Calculated properties

Formula & Space group & Method & Formation energy [eV/atom] \\
\hline
HgGa4P4Se & R3m & PBEsol & -0.34 \\